Simulation summary

derived from r2SCAN and from the RPA on formation and cohesion (on r2SCAN's orbitals) predicts that Al2BaO4 (P6_322) has an absolute deviation of the functional's formation energy E_f from the RPA value of 0.067 eV per atom.